| formula | space group | system | method | remark | result |
|---|---|---|---|---|---|
| α-cristobalite SiO2(101) with 4.9 single silanols per nm² | - | band of the Si-O stretch of OH bonded to Si (mixed with the motion of the slab's own bonds; bend of OH bonded to Si; 2 modes per cell) at the reacting site after the step O-H* + SiH2I2 → O-SiH2I* + HI, 1.6 nm² cell | r2SCAN+rVV10 | such values missed their lab check in r2SCAN+rVV10; the product may have lower forms | ω_harm (intensity-weighted mean) 949 1/cm; harmonic frequency with H replaced by D 925 1/cm |
| clean Si(001)-2×1 | - | band of the Si-H stretch of SiH bonded to Ge and two Si (one mode per cell) at the reacting site after the step SiH3CH3(g) → SiH2CH3* + H* (at the two atoms of one dimer (bare Si and bare Ge)), 2.4 nm² cell | rev-vdW-DF2 | the product may have lower forms | harmonic wavenumber 2076 1/cm |
| monoclinic HfO2 | P21/c | Al on Hf's site next to Si on Hf's site, charge -1, C1 symmetry, local vibrational mode: the 2nd highest of 3 | HSE06 at r2SCAN's lattice | its lab check passed, but had no case like this | harmonic wavenumber 890 1/cm |
| β-Si3N4(0001) with 6.0 NH2 and 6.0 NH per nm² | - | band of the scissor of NH2 bonded to Si (3 modes per cell) at the reacting site before the step N-H* + HfCp(NMe2)3 → N-Hf(C5H5)(NMe2)2* + HNMe2, 1.5 nm² cell | r2SCAN+rVV10 | such values missed their lab check in r2SCAN+rVV10 | ω_harm (intensity-weighted mean) 1529 1/cm; harmonic frequency with H replaced by D 1145 1/cm |